First-principles data

## amorphous SiO$_2$ surface with an OH density of 4.1 nm⁻², tricarbonyl(1,3-cyclohexadiene)ruthenium adsorbed on a full inhibitor layer of trimethoxy(propyl)silane (bound by Si(nPr)(OMe)3 + H* → SiC5H13O2* + CH4O; 2.8 per nm²), 1.45 nm² supercell
transition-state theory on ωB97M-V//r2SCAN+rVV10 results
remark: not checked against measurements; one patch of a glass that a learned potential made; the slab has a lower form; with estimated vibrations
log10 of the molecular desorption rate constant in s⁻¹ at 150 °C: 11.5
log10 of the molecular desorption rate constant in s⁻¹ at 250 °C: 12.8